At the HSE06 on r2SCAN geometries level, an O atom (of a hydroxyl; neighbours Zn at 2.08 Å (which has 4 O), In at 2.20 Å (5 O), In at 2.21 Å (6 O); H at 0.975 Å; 0.98 Å from the defect) at interstitial H (charge -1; as a hydroxyl; nearest metals In at 2.5 Å, Zn at 2.5 Å, In at 2.8 Å, Ga at 2.9 Å and In at 3.0 Å) in InGaZnO₄ (amorphous, low density, 4.75 g/cm³) (remark: such values missed their lab check; a learned potential made the glass; metals trap two of the electrons, and in HSE06 such forms are almost never as stable as charge +1) shows a NQCC C_Q for ¹⁷O of -6.24 MHz and a quadrupolar asymmetry of 0.36.